optB88-vdW//r2SCAN+rVV10 predicts that the reaction O-H* + MoCp2H2 → O-MoH2(C5H5)* + CpH (MoCp2H2 = bis(cyclopentadienyl)dihydridomolybdenum) on methylated amorphous SiO2 with 2.8 Si-CH3/nm² and 1.4 OH/nm² (model of SiOCH) (surface cell area 1.45 nm²) (remark: r2SCAN+rVV10 missed its lab check on barriers; one patch of a glass that a learned potential made; the slab may have a lower form) has an activation barrier from the adsorbed state of 1.66 eV and a ΔE_TS (vs. separated reactants) of 0.61 eV. rev-vdW-DF2//r2SCAN+rVV10 gives the etch step I2(g) → I (on its neighbour I) + I (on the site's own Ge), with the surface's Ge-I parted, which frees I2 (the first reaction of I2 near the Ge-Si back bond of (*Si)GeI3) on Si(111) whose top-layer Si atoms each carry one H (1.15 nm² supercell) (remark: r2SCAN+rVV10 missed its lab check on barriers; another bond may react more easily) an activation energy from the adsorbed state of 0.86 eV, an apparent activation barrier relative to the separated reactants of 0.28 eV, a reverse activation energy of 0.84 eV and an overall activation barrier (maximum energy increase from any state to a subsequent one) of 0.86 eV. optB88-vdW//r2SCAN+rVV10 predicts that the reaction [C2H3O2]* + Hf(OtBu)4 → OtBu* + [C2H3O2]Hf(OtBu)3 (Hf(OtBu)4 = tetrakis(tert-butoxo)hafnium) at a full inhibitor layer of acetic acid (bound by AcOH + NH2* → C2H3O2* + NH3; 4.3 per nm²) on amorphous Si3N4 with 4.3 NH2 and 4.3 NH per nm² (1.16 nm² cell) (remark: not checked against measurements; a higher saddle may lie on the way; crowded by its periodic images; from a constrained structure, not a true saddle; its edge-sharing tetrahedra may be unusually reactive; one patch of a glass that a learned potential made; the slab has a lower form) has an activation barrier from the adsorbed state of 2.78 eV.